Simulation summary

In the lab, unstrained Si3N4 (c (cubic), Fd-3m) shows a band gap of 4.8 eV. Within WC, cubic Si₃N₄ (#227) (on the lattice of Ge3N4) is found to have a computed energy band gap of 2.63 eV.